Simulation summary

transition-state theory on ωB97M-V//r²SCAN+rVV10 run on amorphous SiO2 with 4.1 OH per nm², tricarbonyl(trimethylenemethane)ruthenium adsorbed on a full inhibitor layer of pivalic acid (bound by tBuCOOH + OH* → C5H9O2* + H2O; 2.8 per nm²), less one molecule per cell,, 1.45 nm² cell, gas at 10 Pa (remark: not checked against measurements; one patch of a glass that a learned potential made; the slab has a lower form; with estimated vibrations) finished: log₁₀ of the equilibrium fractional surface coverage of the undissociated molecule at 250 °C, reactions excluded = -7.2
PW6B95-D3(BJ)//ωB97X-D3(BJ) run on product-side complex on the gas-phase ligand-exchange pathway from SiBr4 + AlCl3 to SiBr3Cl + AlBrCl2, S = 0 (remark: not checked against measurements) finished: ΔH(298 K) relative to separated reactants = -40.3 kJ mol⁻¹
LAK + Boltzmann transport with a constant mean free path run on Li7Ge2 (Cmmm, orthorhombic), r²SCAN geometry, c < a < b setting (remark: the same calculation in r2SCAN missed its lab check; so anisotropic that a polycrystal's value can lie far from the mean) finished: normal Hall coefficient at 295 K (low field along a, negative for n-type conduction) = -13.2 ×10⁻¹⁰ m³/C, initial slope dρ_H/dB of the ordinary Hall resistivity for B ∥ b at 295 K (negative if electron-like) = -9.58 ×10⁻¹⁰ m³/C, ordinary Hall resistivity per unit field ρH/B at 295 K for weak B along c (negative for electron-like conduction) = 17.3 ×10⁻¹⁰ m³/C, direction-averaged ordinary low-field Hall coefficient RH at 295 K (negative for electrons) = -1.81 ×10⁻¹⁰ m³/C
PBEsol + Boltzmann transport run on Si-terminated fluorite CoSi2(111) with 6.8 N atoms per nm², deposited at random and annealed, mean of 2 samples, cut with its top layer 0.77 Å above the next (Co) layer, 147 Å² surface cell (remark: the same calculation in r2SCAN missed its lab check on pure metals; some of the deposited atoms didn't stay) finished: 1 − p, with p the Fuchs specularity parameter (0 for specular reflection) = 0.722, (ρ_film − ρ0)·t/2 for a thick film with two identical surfaces = 13.42 μΩ cm nm